DFT results

## MnPd3O6 (space group Cmmm)
r²SCAN+U results
mean Bader charge (Mn): 1.62 e
mean Bader charge (Pd): 1.31 e
mean Bader charge (O): -0.92 e

## tetragonal Y₂Co₃NiAs₄ (space group P4̄m2, tetragonal)
r2SCAN meta-GGA results
plasma frequency: 3.76 eV
rms Fermi velocity: 4.73 ×10⁵ m/s
resistivity times mean free path: 17.4 ×10⁻¹⁶ Ω m²
lowest plasma frequency: 1.77 eV
highest plasma frequency: 4.43 eV
resistivity times mean free path along best axis: 12.6 ×10⁻¹⁶ Ω m²